Relaxed structures from a DFT study of the reaction O-Co(C5H5)* + iPrOH → O-Co(OiPr)* + CpH (co-reactant's ligand exchange; following O-H* + CoCp2 → O-Co(C5H5)* + CpH; the grafted Co is bonded to one O and one OH of the surface) on α-cristobalite SiO2(101) with 4.9 single silanols per nm²

They can include metastable forms and reference structures, such as a clean host or a free molecule. Learned potentials proposed many of the starting structures, and made any amorphous part.

A slab (C3CoH22O65Si32, net moment 3 μB), relaxed in r2SCAN+rVV10 with the first 40 atoms held:
123
Lattice="12.8567 0 0 -2.0524 12.6918 0 0 0 25" pbc="T T F"
H 7.08 2.814 6
H 3.353 5.987 6
H -0.375 9.16 6
H 8.755 12.333 6
H 1.73 0.184 6.474
H 10.859 3.357 6.474
H 7.132 6.53 6.474
H 3.405 9.703 6.474
O 5.86 1.102 7.332
O 2.133 4.275 7.332
O 11.262 7.448 7.332
O 7.535 10.621 7.332
Si 6.589 2.542 7.355
Si 2.862 5.715 7.355
Si -0.866 8.888 7.355
Si 8.264 12.061 7.355
Si 2.254 0.294 7.843
O 9.266 0.518 7.774
Si 11.383 3.467 7.843
O 5.539 3.691 7.774
Si 7.656 6.64 7.843
O 1.812 6.864 7.774
Si 3.929 9.813 7.843
O 10.942 10.037 7.774
O 0 2.816 7.898
O 9.129 5.989 7.898
O 5.402 9.162 7.898
O 1.675 12.335 7.898
Si 5.232 0.017 8.345
O 2.383 1.84 8.29
Si 1.505 3.19 8.345
O 11.512 5.013 8.29
Si 10.634 6.363 8.345
O 7.785 8.186 8.29
Si 6.907 9.536 8.345
O 4.058 11.358 8.29
O 7.806 2.577 8.414
O 4.078 5.75 8.414
O 0.351 8.923 8.414
O 9.48 12.096 8.414
Si 9.107 1.721 8.847
O 10.408 2.676 8.864
Si 5.374 4.889 8.853
O 6.678 5.844 8.865
Si 1.652 8.065 8.855
O 2.953 9.022 8.863
Si 10.778 11.239 8.852
O -0.774 12.192 8.863
O 5.286 0.659 9.823
O 1.538 3.839 9.82
O 10.632 6.998 9.831
O 6.913 10.169 9.829
O 8.931 1.139 10.346
O 5.16 4.287 10.336
O 10.563 10.678 10.349
O 1.477 7.495 10.358
Si 4.58 0.399 11.243
O 0.076 2.19 11.229
O 1.743 11.682 11.184
Si 0.872 3.601 11.264
O 9.173 5.389 11.303
Si 9.983 6.792 11.295
O 5.488 8.512 11.297
Si 6.278 9.919 11.287
O 3.571 1.611 11.569
O -0.131 4.815 11.607
O 8.996 8.022 11.641
O 5.255 11.136 11.631
Si 9.43 1.39 11.865
Si 5.655 4.489 11.866
Si 1.949 7.718 11.893
Si 11.075 10.892 11.871
O 10.887 0.762 12.137
O 7.125 3.855 12.067
O -0.319 10.25 12.062
O 9.534 2.953 12.223
O 5.78 6.053 12.219
O 3.415 7.105 12.165
O -1.634 12.461 12.237
O 2.054 9.288 12.264
O 5.732 0.401 12.396
Si 12.437 1.141 12.366
O 2.032 3.593 12.394
Si 8.644 4.298 12.382
O 11.165 6.784 12.399
Si 4.98 7.439 12.418
O 7.444 9.989 12.398
Si 1.209 10.676 12.354
Si 3.345 2.712 12.737
Si 5.053 12.318 12.701
O 8.366 0.61 12.82
O 4.617 3.705 12.835
Si -0.367 5.933 12.76
O 0.892 6.947 12.848
Si 8.775 9.144 12.798
O 10.039 10.148 12.859
O -0.196 1.823 13.831
O 1.467 11.386 13.778
O 8.729 4.885 13.887
O 5.352 7.996 13.883
O 3.013 1.932 14.13
H 3.257 0.997 14.166
H 0.711 1.794 14.167
O -0.654 5.21 14.187
H 9.582 5.183 14.218
O 4.777 11.651 14.209
H -0.43 4.276 14.265
O 8.577 8.495 14.263
H 7.719 8.08 14.416
H 4.708 8.52 14.442
Co 2.946 10.755 14.649
H 5.514 11.192 14.631
H 2.876 7.396 15.286
O 3.673 9.282 15.385
H 0.992 8.987 15.463
C 2.942 8.22 16.013
C 1.537 8.674 16.358
H 0.971 7.86 16.815
H 4.73 7.447 16.934
H 1.568 9.508 17.065
C 3.723 7.749 17.225
H 3.229 6.896 17.692
H 3.799 8.555 17.958

A slab (C3CoH22O65Si32, net moment 3 μB), relaxed in r2SCAN+rVV10 with the first 40 atoms held:
123
Lattice="12.8567 0 0 -2.0524 12.6918 0 0 0 25" pbc="T T F"
H 7.08 2.814 6
H 3.353 5.987 6
H -0.375 9.16 6
H 8.755 12.333 6
H 1.73 0.184 6.474
H 10.859 3.357 6.474
H 7.132 6.53 6.474
H 3.405 9.703 6.474
O 5.86 1.102 7.332
O 2.133 4.275 7.332
O 11.262 7.448 7.332
O 7.535 10.621 7.332
Si 6.589 2.542 7.355
Si 2.862 5.715 7.355
Si -0.866 8.888 7.355
Si 8.264 12.061 7.355
Si 2.254 0.294 7.843
O 9.266 0.518 7.774
Si 11.383 3.467 7.843
O 5.539 3.691 7.774
Si 7.656 6.64 7.843
O 1.812 6.864 7.774
Si 3.929 9.813 7.843
O 10.942 10.037 7.774
O 0 2.816 7.898
O 9.129 5.989 7.898
O 5.402 9.162 7.898
O 1.675 12.335 7.898
Si 5.232 0.017 8.345
O 2.383 1.84 8.29
Si 1.505 3.19 8.345
O 11.512 5.013 8.29
Si 10.634 6.363 8.345
O 7.785 8.186 8.29
Si 6.907 9.536 8.345
O 4.058 11.358 8.29
O 7.806 2.577 8.414
O 4.078 5.75 8.414
O 0.351 8.923 8.414
O 9.48 12.096 8.414
Si 9.108 1.722 8.846
O 10.408 2.677 8.864
Si 5.375 4.89 8.853
O 6.678 5.845 8.864
Si 1.652 8.065 8.854
O 2.953 9.023 8.863
Si 10.779 11.238 8.852
O -0.774 12.193 8.863
O 5.275 0.653 9.827
O 1.539 3.843 9.818
O 10.631 7.001 9.829
O 6.909 10.161 9.833
O 8.935 1.139 10.344
O 5.164 4.289 10.337
O 1.475 7.492 10.353
O 10.574 10.677 10.352
O 0.087 2.184 11.222
O 1.745 11.685 11.223
Si 4.579 0.404 11.254
Si 0.87 3.602 11.26
O 9.156 5.399 11.291
Si 9.974 6.797 11.289
O 5.466 8.529 11.322
Si 6.272 9.927 11.293
O 3.57 1.617 11.579
O -0.147 4.805 11.598
O 8.992 8.031 11.634
O 5.262 11.157 11.627
Si 9.438 1.401 11.86
Si 5.657 4.497 11.867
Si 1.944 7.705 11.89
Si 11.081 10.891 11.876
O 10.893 0.77 12.134
O 7.124 3.859 12.076
O -0.315 10.247 12.081
O 9.542 2.966 12.206
O 5.784 6.063 12.216
O 3.407 7.084 12.159
O -1.629 12.461 12.24
O 2.06 9.274 12.265
O 5.739 0.42 12.399
Si 12.445 1.142 12.364
O 2.028 3.605 12.391
Si 8.646 4.305 12.376
O 11.151 6.778 12.397
Si 4.965 7.438 12.429
O 7.439 9.991 12.405
Si 1.216 10.66 12.38
Si 3.342 2.728 12.739
Si 5.062 12.339 12.698
O 8.374 0.631 12.82
O 4.614 3.719 12.836
Si -0.381 5.923 12.752
O 0.879 6.934 12.832
Si 8.773 9.148 12.797
O 10.036 10.153 12.858
O -0.188 1.83 13.826
O 1.482 11.337 13.818
O 8.746 4.891 13.881
O 5.321 7.97 13.905
O 3.002 1.962 14.138
H 3.277 1.038 14.202
H 0.719 1.804 14.161
O -0.671 5.2 14.178
H 9.607 5.176 14.206
O 4.789 11.676 14.205
H -0.431 4.271 14.261
O 8.585 8.494 14.261
H 7.737 8.063 14.419
H 4.711 8.506 14.485
H 5.518 11.215 14.638
Co 2.986 10.756 14.672
H 2.771 6.989 15.092
H 1.455 8.132 15.398
O 3.83 9.402 15.508
C 2.281 7.585 15.863
C 3.256 8.554 16.507
H 1.859 6.903 16.604
H 4.091 7.991 16.945
H 1.757 9.956 17.166
C 2.602 9.399 17.584
H 3.315 10.11 18.005
H 2.219 8.773 18.392

A slab (C3CoH22O65Si32, net moment 1 μB), relaxed in r2SCAN+rVV10 with the first 40 atoms held:
123
Lattice="12.8567 0 0 -2.0524 12.6918 0 0 0 25" pbc="T T F"
H 7.08 2.814 6
H 3.353 5.987 6
H -0.375 9.16 6
H 8.755 12.333 6
H 1.73 0.184 6.474
H 10.859 3.357 6.474
H 7.132 6.53 6.474
H 3.405 9.703 6.474
O 5.86 1.102 7.332
O 2.133 4.275 7.332
O 11.262 7.448 7.332
O 7.535 10.621 7.332
Si 6.589 2.542 7.355
Si 2.862 5.715 7.355
Si -0.866 8.888 7.355
Si 8.264 12.061 7.355
Si 2.254 0.294 7.843
O 9.266 0.518 7.774
Si 11.383 3.467 7.843
O 5.539 3.691 7.774
Si 7.656 6.64 7.843
O 1.812 6.864 7.774
Si 3.929 9.813 7.843
O 10.942 10.037 7.774
O 0 2.816 7.898
O 9.129 5.989 7.898
O 5.402 9.162 7.898
O 1.675 12.335 7.898
Si 5.232 0.017 8.345
O 2.383 1.84 8.29
Si 1.505 3.19 8.345
O 11.512 5.013 8.29
Si 10.634 6.363 8.345
O 7.785 8.186 8.29
Si 6.907 9.536 8.345
O 4.058 11.358 8.29
O 7.806 2.577 8.414
O 4.078 5.75 8.414
O 0.351 8.923 8.414
O 9.48 12.096 8.414
Si 9.108 1.722 8.846
O 10.408 2.676 8.864
Si 5.375 4.89 8.853
O 6.678 5.845 8.864
Si 1.651 8.064 8.853
O 2.952 9.022 8.863
Si 10.78 11.238 8.853
O -0.774 12.193 8.863
O 5.27 0.652 9.828
O 1.54 3.846 9.817
O 10.631 7.003 9.828
O 6.912 10.162 9.833
O 8.934 1.139 10.345
O 5.166 4.293 10.339
O 1.469 7.482 10.348
O 10.581 10.678 10.353
O 0.094 2.182 11.219
O 1.751 11.688 11.242
Si 4.582 0.408 11.26
Si 0.869 3.604 11.257
O 9.158 5.4 11.291
Si 9.975 6.799 11.289
O 5.457 8.536 11.314
Si 6.272 9.93 11.291
O 3.574 1.622 11.588
O -0.155 4.801 11.594
O 8.992 8.032 11.634
O 5.265 11.162 11.625
Si 9.44 1.401 11.86
Si 5.66 4.505 11.868
Si 1.941 7.695 11.884
Si 11.085 10.893 11.879
O 10.897 0.773 12.13
O 7.125 3.866 12.08
O 3.407 7.076 12.146
O -0.312 10.25 12.094
O 9.543 2.967 12.206
O 5.788 6.071 12.217
O -1.627 12.463 12.243
O 2.056 9.262 12.254
O 5.747 0.432 12.4
Si 12.448 1.144 12.363
O 2.028 3.614 12.387
Si 8.649 4.308 12.378
O 11.154 6.782 12.395
Si 4.96 7.442 12.418
O 7.434 9.985 12.408
Si 1.225 10.65 12.388
Si 3.341 2.739 12.741
Si -0.385 5.918 12.75
Si 5.066 12.342 12.698
O 8.38 0.63 12.822
O 4.614 3.73 12.838
O 0.882 6.921 12.831
Si 8.774 9.148 12.797
O 10.034 10.156 12.856
O -0.188 1.837 13.823
O 1.492 11.316 13.833
O 8.754 4.894 13.882
O 5.314 7.971 13.898
O 2.994 1.987 14.146
H 3.292 1.073 14.237
H 0.718 1.811 14.161
O -0.684 5.193 14.173
H 9.618 5.165 14.209
O 4.79 11.678 14.205
H -0.44 4.264 14.258
O 8.593 8.495 14.263
H 7.75 8.054 14.422
H 4.758 8.585 14.442
H 5.486 11.151 14.62
Co 3.02 10.853 14.686
H 2.761 7.196 15.045
H 1.53 8.453 15.256
O 3.956 9.584 15.535
C 2.277 7.847 15.776
H 1.748 7.216 16.494
H 4.888 7.254 16.461
C 3.306 8.717 16.477
C 4.376 7.898 17.178
H 2.801 9.35 17.22
H 5.111 8.552 17.648
H 3.926 7.27 17.948

A slab (C3CoH22O65Si32, net moment 3 μB), relaxed in r2SCAN+rVV10 with the first 40 atoms held:
123
Lattice="12.8567 0 0 -2.0524 12.6918 0 0 0 25" pbc="T T F"
H 7.08 2.814 6
H 3.353 5.987 6
H -0.375 9.16 6
H 8.755 12.333 6
H 1.73 0.184 6.474
H 10.859 3.357 6.474
H 7.132 6.53 6.474
H 3.405 9.703 6.474
O 5.86 1.102 7.332
O 2.133 4.275 7.332
O 11.262 7.448 7.332
O 7.535 10.621 7.332
Si 6.589 2.542 7.355
Si 2.862 5.715 7.355
Si -0.866 8.888 7.355
Si 8.264 12.061 7.355
Si 2.254 0.294 7.843
O 9.266 0.518 7.774
Si 11.383 3.467 7.843
O 5.539 3.691 7.774
Si 7.656 6.64 7.843
O 1.812 6.864 7.774
Si 3.929 9.813 7.843
O 10.942 10.037 7.774
O 0 2.816 7.898
O 9.129 5.989 7.898
O 5.402 9.162 7.898
O 1.675 12.335 7.898
Si 5.232 0.017 8.345
O 2.383 1.84 8.29
Si 1.505 3.19 8.345
O 11.512 5.013 8.29
Si 10.634 6.363 8.345
O 7.785 8.186 8.29
Si 6.907 9.536 8.345
O 4.058 11.358 8.29
O 7.806 2.577 8.414
O 4.078 5.75 8.414
O 0.351 8.923 8.414
O 9.48 12.096 8.414
Si 9.107 1.721 8.846
O 10.408 2.676 8.864
Si 5.375 4.89 8.853
O 6.678 5.845 8.864
Si 1.652 8.065 8.853
O 2.952 9.023 8.863
Si 10.779 11.238 8.852
O -0.774 12.193 8.863
O 5.274 0.652 9.827
O 1.539 3.843 9.818
O 10.631 7.001 9.829
O 6.91 10.162 9.833
O 8.934 1.139 10.345
O 5.164 4.29 10.338
O 1.473 7.488 10.351
O 10.576 10.677 10.352
O 0.088 2.183 11.222
O 1.744 11.686 11.226
Si 4.58 0.404 11.255
Si 0.869 3.602 11.26
O 9.158 5.397 11.29
Si 9.973 6.796 11.289
O 5.464 8.529 11.315
Si 6.272 9.927 11.292
O 3.573 1.619 11.581
O -0.149 4.803 11.598
O 8.99 8.029 11.635
O 5.262 11.157 11.627
Si 9.438 1.399 11.861
Si 5.657 4.5 11.867
Si 1.942 7.702 11.887
Si 11.082 10.89 11.877
O 10.894 0.77 12.133
O 7.124 3.862 12.078
O -0.314 10.247 12.085
O 9.541 2.964 12.209
O 5.784 6.066 12.215
O 3.406 7.082 12.156
O -1.629 12.46 12.241
O 2.059 9.27 12.26
O 5.74 0.42 12.399
Si 12.445 1.142 12.364
O 2.028 3.606 12.391
Si 8.646 4.305 12.377
O 11.151 6.778 12.397
Si 4.962 7.44 12.422
O 7.437 9.988 12.405
Si 1.219 10.658 12.382
Si 3.342 2.73 12.74
Si 5.062 12.337 12.701
O 8.375 0.628 12.822
O 4.613 3.723 12.837
Si -0.383 5.922 12.752
O 0.879 6.931 12.831
Si 8.773 9.147 12.797
O 10.036 10.152 12.856
O -0.189 1.83 13.826
O 1.489 11.329 13.822
O 8.748 4.894 13.88
O 5.32 7.979 13.897
O 3.002 1.968 14.141
H 3.288 1.049 14.214
H 0.717 1.803 14.163
O -0.674 5.198 14.177
H 9.61 5.172 14.207
O 4.789 11.672 14.206
H -0.432 4.27 14.262
O 8.589 8.496 14.263
H 7.743 8.06 14.422
H 4.714 8.509 14.482
H 5.519 11.217 14.644
Co 2.987 10.744 14.681
H 2.666 7.025 15.114
H 1.432 8.266 15.384
O 3.837 9.416 15.545
C 2.205 7.665 15.871
H 4.85 7.105 16.445
C 3.252 8.549 16.526
H 1.718 7.024 16.607
C 4.359 7.743 17.182
H 2.771 9.181 17.285
H 5.106 8.404 17.623
H 3.949 7.109 17.969

A slab (C3CoH22O65Si32, net moment 3 μB), relaxed in r2SCAN+rVV10 with the first 40 atoms held:
123
Lattice="12.8567 0 0 -2.0524 12.6918 0 0 0 25" pbc="T T F"
H 7.08 2.814 6
H 3.353 5.987 6
H -0.375 9.16 6
H 8.755 12.333 6
H 1.73 0.184 6.474
H 10.859 3.357 6.474
H 7.132 6.53 6.474
H 3.405 9.703 6.474
O 5.86 1.102 7.332
O 2.133 4.275 7.332
O 11.262 7.448 7.332
O 7.535 10.621 7.332
Si 6.589 2.542 7.355
Si 2.862 5.715 7.355
Si -0.866 8.888 7.355
Si 8.264 12.061 7.355
Si 2.254 0.294 7.843
O 9.266 0.518 7.774
Si 11.383 3.467 7.843
O 5.539 3.691 7.774
Si 7.656 6.64 7.843
O 1.812 6.864 7.774
Si 3.929 9.813 7.843
O 10.942 10.037 7.774
O 0 2.816 7.898
O 9.129 5.989 7.898
O 5.402 9.162 7.898
O 1.675 12.335 7.898
Si 5.232 0.017 8.345
O 2.383 1.84 8.29
Si 1.505 3.19 8.345
O 11.512 5.013 8.29
Si 10.634 6.363 8.345
O 7.785 8.186 8.29
Si 6.907 9.536 8.345
O 4.058 11.358 8.29
O 7.806 2.577 8.414
O 4.078 5.75 8.414
O 0.351 8.923 8.414
O 9.48 12.096 8.414
Si 9.107 1.722 8.846
O 10.408 2.677 8.864
Si 5.375 4.889 8.853
O 6.678 5.845 8.864
Si 1.652 8.065 8.854
O 2.953 9.023 8.863
Si 10.779 11.238 8.852
O -0.774 12.193 8.863
O 5.276 0.653 9.827
O 1.539 3.843 9.818
O 10.631 7.001 9.829
O 6.91 10.162 9.833
O 8.935 1.139 10.344
O 5.164 4.289 10.337
O 1.475 7.493 10.354
O 10.573 10.677 10.351
O 0.086 2.186 11.223
O 1.744 11.686 11.221
Si 4.578 0.404 11.253
Si 0.87 3.603 11.26
O 9.157 5.399 11.292
Si 9.974 6.798 11.289
O 5.468 8.528 11.32
Si 6.273 9.927 11.292
O 3.571 1.618 11.577
O -0.146 4.807 11.599
O 8.992 8.032 11.634
O 5.261 11.157 11.625
Si 9.438 1.4 11.86
Si 5.657 4.497 11.867
Si 1.945 7.707 11.891
Si 11.08 10.891 11.875
O 10.893 0.77 12.135
O 7.124 3.86 12.076
O -0.316 10.247 12.08
O 9.542 2.966 12.206
O 5.783 6.063 12.215
O 3.408 7.087 12.159
O -1.629 12.461 12.238
O 2.059 9.276 12.267
O 5.738 0.42 12.399
Si 12.444 1.143 12.364
O 2.028 3.605 12.391
Si 8.646 4.305 12.377
O 11.152 6.781 12.396
Si 4.966 7.439 12.428
O 7.439 9.993 12.405
Si 1.215 10.662 12.38
Si 3.342 2.727 12.738
Si 5.061 12.338 12.697
O 8.373 0.63 12.82
O 4.614 3.719 12.836
Si -0.381 5.925 12.752
O 0.88 6.936 12.833
Si 8.773 9.149 12.797
O 10.036 10.153 12.858
O -0.188 1.828 13.827
O 1.479 11.34 13.818
O 8.747 4.89 13.882
O 5.325 7.975 13.903
O 3.003 1.959 14.137
H 3.275 1.034 14.198
H 0.72 1.803 14.161
O -0.673 5.203 14.178
H 9.608 5.173 14.208
O 4.789 11.672 14.203
H -0.429 4.275 14.264
O 8.582 8.495 14.261
H 7.731 8.068 14.417
H 4.708 8.5 14.486
H 5.521 11.215 14.636
Co 2.987 10.754 14.666
H 2.885 6.919 15.147
H 1.501 8 15.368
O 3.815 9.391 15.503
C 2.339 7.517 15.878
C 3.241 8.56 16.514
H 1.93 6.842 16.633
H 4.083 8.058 17.01
H 1.653 9.915 17.051
C 2.505 9.417 17.526
H 3.167 10.177 17.944
H 2.117 8.808 18.344

A slab (C3CoH22O65Si32, net moment 3 μB), relaxed in r2SCAN+rVV10 with the first 40 atoms held:
123
Lattice="12.8567 0 0 -2.0524 12.6918 0 0 0 25" pbc="T T F"
H 7.08 2.814 6
H 3.353 5.987 6
H -0.375 9.16 6
H 8.755 12.333 6
H 1.73 0.184 6.474
H 10.859 3.357 6.474
H 7.132 6.53 6.474
H 3.405 9.703 6.474
O 5.86 1.102 7.332
O 2.133 4.275 7.332
O 11.262 7.448 7.332
O 7.535 10.621 7.332
Si 6.589 2.542 7.355
Si 2.862 5.715 7.355
Si -0.866 8.888 7.355
Si 8.264 12.061 7.355
Si 2.254 0.294 7.843
O 9.266 0.518 7.774
Si 11.383 3.467 7.843
O 5.539 3.691 7.774
Si 7.656 6.64 7.843
O 1.812 6.864 7.774
Si 3.929 9.813 7.843
O 10.942 10.037 7.774
O 0 2.816 7.898
O 9.129 5.989 7.898
O 5.402 9.162 7.898
O 1.675 12.335 7.898
Si 5.232 0.017 8.345
O 2.383 1.84 8.29
Si 1.505 3.19 8.345
O 11.512 5.013 8.29
Si 10.634 6.363 8.345
O 7.785 8.186 8.29
Si 6.907 9.536 8.345
O 4.058 11.358 8.29
O 7.806 2.577 8.414
O 4.078 5.75 8.414
O 0.351 8.923 8.414
O 9.48 12.096 8.414
Si 9.109 1.721 8.851
O 10.407 2.678 8.865
Si 5.378 4.895 8.855
O 6.681 5.85 8.861
Si 1.649 8.062 8.851
O 2.951 9.021 8.862
Si 10.778 11.236 8.854
O -0.776 12.192 8.863
O 1.513 3.844 9.814
O 10.65 7.013 9.82
O 6.948 10.189 9.816
O 5.224 0.626 9.853
O 1.46 7.444 10.329
O 10.561 10.655 10.344
O 8.941 1.15 10.357
O 5.202 4.347 10.365
O 0.067 2.188 11.249
O 9.174 5.373 11.237
O 5.425 8.55 11.193
Si 6.249 9.939 11.236
Si 4.517 0.444 11.297
Si 0.836 3.616 11.255
Si 9.968 6.785 11.258
O 1.643 11.753 11.328
O 5.239 11.17 11.543
O -0.197 4.82 11.571
O 8.951 7.998 11.581
O 3.6 1.715 11.656
Si 9.414 1.391 11.889
Si 5.657 4.591 11.903
Si 1.914 7.708 11.862
Si 11.046 10.862 11.879
O 3.39 7.108 12.141
O -0.366 10.205 12.112
O 10.873 0.79 12.192
O 7.121 3.97 12.176
O 2.031 9.281 12.154
O -1.677 12.433 12.226
O 9.491 2.955 12.257
O 5.792 6.165 12.259
O 5.702 0.399 12.447
Si 12.441 1.135 12.392
O 1.994 3.675 12.372
Si 8.672 4.34 12.388
O 11.12 6.803 12.393
Si 4.926 7.522 12.354
O 7.374 9.957 12.394
Si 1.168 10.63 12.434
Si -0.41 5.938 12.728
Si 8.712 9.106 12.741
Si 5.04 12.287 12.676
O 8.332 0.599 12.817
Si 3.32 2.848 12.803
O 0.862 6.93 12.817
O 9.963 10.119 12.833
O 4.59 3.854 12.857
O 8.932 5.02 13.846
O 5.16 8.273 13.792
O -0.136 1.791 13.854
O 1.427 11.137 13.915
O -0.761 5.211 14.144
H 6.057 8.191 14.148
O 8.353 8.37 14.149
O 4.717 11.512 14.118
H 0.786 1.776 14.158
O 2.958 2.209 14.228
H 9.847 4.983 14.162
H 4.928 10.566 14.179
H -0.313 4.383 14.348
H 8.739 7.503 14.313
Co 2.794 12.169 14.553
H 3.705 1.796 14.782
O 4.843 1.052 15.48
H 2.66 0.621 16.935
C 4.769 1.097 16.902
H 6.915 1.204 17.092
H 1.671 11.913 17.145
H 4.613 2.15 17.173
H 4.198 12.262 17.257
C 3.587 0.279 17.398
C 6.084 0.626 17.497
H 3.483 0.352 18.482
H 6.083 0.727 18.584
